| Crystal | Space group | Functional | Result |
|---|---|---|---|
| MgLaPtAu | #160 | PBEsol | elastic constant C13 65.50 GPa; elastic constant C33 107.8 GPa; elastic constant C44 34.71 GPa; direction-averaged ωp 4.562 eV; unscreened plasma energy in the basal plane 5.052 eV; Drude plasma frequency for light polarized along c 3.374 eV |
| Y2PtCu | #38 | PBEsol | density 8.553 g/cm3; avg. NN distance rNN 2.806 Å; lattice parameter a 4.372 Å; lattice constant b 3.762 Å; c 10.30 Å; average distance from the Y site to its 7 nearest neighbors 2.939 Å |